{"compound": "amorphous InGaZnO4 of low density (4.75 g/cm³)", "system": "Zn atom (neighbours O at 1.84, 1.87 and 1.94 Å; nearest metal Ga at 2.71 Å; 2.36 Å from the defect) at an O vacancy (charge +2; the missing O was bonded to 1 In, 1 Ga and 1 Zn; nearest metals In at 2.3 Å, Zn at 2.4 Å, Ga at 2.7 Å, Zn at 2.9 Å and Zn at 3.5 Å)", "method": "LAK ΔSCF on r2SCAN geometries", "remark": "not checked against measurements; a learned potential made the glass; includes a lasting rearrangement of the glass; without the cell's charged background, about 0.2 eV higher per unit of positive charge", "Zn 2p BE shift vs. mean Zn BE of the defect-free film [eV]": 0.64}
{"compound": "In-Zn-O in the amorphous phase (In:Zn at. ratio 1:3)", "system": "Zn atom (neighbours O at 1.93, 1.98 and 2.00 Å; H at 1.69 Å; nearest metal Zn at 2.79 Å; 1.69 Å from the defect) at an O vacancy holding two H (charge +2; as one H on metal and a hydroxyl; the missing O was bonded to 1 In and 3 Zn; nearest metals Zn at 1.9 Å, Zn at 1.9 Å, In at 2.4 Å, Zn at 2.5 Å and Zn at 3.0 Å)", "method": "HSE06 ΔSCF on r2SCAN geometries", "remark": "not checked against measurements; a learned potential made the glass; without the cell's charged background, about 0.2 eV higher per unit of positive charge", "Zn 2p BE shift vs. mean Zn BE of the defect-free film [eV]": 0.93}
{"compound": "amorphous In-Ga-Zn-O (In:Ga:Zn = 5:1:6)", "system": "Zn atom (with a share of the trapped electrons; neighbours O at 2.00, 2.24 and 2.26 Å; H at 1.67 Å; nearest metal Zn at 2.46 Å; 1.67 Å from the defect) at an O vacancy holding one H (charge -1; as H on metal; the missing O was bonded to 1 In and 3 Zn; nearest metals Zn at 1.6 Å, Zn at 1.8 Å, In at 2.0 Å, Zn at 2.2 Å and Zn at 3.1 Å)", "method": "HSE06 ΔSCF on r2SCAN geometries", "remark": "not checked against measurements; a learned potential made the glass; it may ionize in a larger cell; metals trap two of the electrons, and in HSE06 such forms are almost never as stable as charge +1; without the cell's charged background, about 0.2 eV higher per unit of positive charge", "Zn 2p BE shift vs. mean Zn BE of the defect-free film [eV]": -0.46}
{"compound": "amorphous In-Ga-Zn-O (In:Ga:Zn = 1:2:1)", "system": "Zn atom (neighbours O at 1.94, 1.94 and 1.96 Å; H at 1.74 Å; nearest metal Zn at 3.14 Å; 1.74 Å from the defect) at an O vacancy holding one H (charge +1; as H on metal; the missing O was bonded to 1 In, 2 Ga and 1 Zn; nearest metals Zn at 1.9 Å, In at 2.0 Å, Ga at 2.4 Å, Ga at 2.9 Å and Ga at 3.2 Å)", "method": "HSE06 ΔSCF on r2SCAN geometries", "remark": "not checked against measurements; a learned potential made the glass; includes a lasting rearrangement of the glass; without the cell's charged background, about 0.2 eV higher per unit of positive charge", "Zn 2p BE shift vs. mean Zn BE of the defect-free film [eV]": -0.28}